HSE06 run on Na2VPN4 (I-4, #82) finished: theoretical minimum direct band gap = 3.19 eV, theoretical band-gap energy (incl. SOC) = 3.13 eV
r²SCAN+U+rVV10 run on Fe2SbCl8 (C2/m) finished: theoretical minimum direct band gap = 0.36 eV, theoretical band-gap energy (incl. SOC) = 0.31 eV
HSE06 run on C12H12F12 (P-1) finished: theoretical minimum direct band gap = 8.17 eV, theoretical band-gap energy (incl. SOC) = 8.08 eV
HSE06 run on Cm2SnS5 (Pbam, #55) finished: theoretical minimum direct band gap = 0.85 eV, theoretical band-gap energy (incl. SOC) = 0.79 eV
HSE06 run on C2H8CuMoN2O4 (P21/c, #14) finished: theoretical minimum direct band gap = 4.40 eV
HSE06 run on reppiaite (Mn5V2O8(OH)4) finished: theoretical minimum direct band gap = 2.96 eV
GW (G₀W₀@r²SCAN) run on AgBiW2O8 (C2/m) finished: theoretical minimum direct band gap = 4.28 eV, Z_VBM = 0.76, quasiparticle weight at the conduction band minimum = 0.79, theoretical band-gap energy (incl. SOC) = 3.74 eV, theoretical min. direct gap (incl. SOC) = 3.86 eV
HSE06 run on Rb3CeHo3Se8 (R-3m) (remark: 4f levels left out) finished: theoretical minimum direct band gap = 2.01 eV